First-principles data

We ran DFT-PBEsol on Zr₃Au₂In (space group P4/mmm) and found that its electronic DOS in a window of about ±0.2 eV centered on the Fermi energy is 0.856 states/eV per atom, its Voigt–Reuss–Hill shear modulus is 49.17 GPa, its aggregate Young's modulus Y (VRH) is 130.6 GPa, its C11 is 158.1 GPa, its C12 is 96.93 GPa and its C13 is 112.7 GPa.
We ran DFT (r2SCAN) on HfPdAgAl (space group F4̄3m) (pressurized to 10 GPa) and found that its electronic DOS in a window of about ±0.2 eV centered on the Fermi energy is 0.348 states/eV per atom and its average Fermi velocity is 5.567 10⁵ m/s.
When VCo (space group Pm3̄m) is calculated with DFT (LDA), the electronic DOS in a window of about ±0.2 eV centered on the Fermi energy is 1.584 states/eV per atom, the average Fermi velocity is 2.370 10⁵ m/s, the spin polarization P close to the Fermi level is 23.62 % and the maximum site-projected spin moment is 0.969 Bohr magnetons.
When PtPbBiO₆ (space group P312) ((0001) biaxial strain, ε = -1.2%) is calculated with r²SCAN+rVV10, the electronic DOS in a window of about ±0.2 eV centered on the Fermi energy is 0.303 states/eV per atom.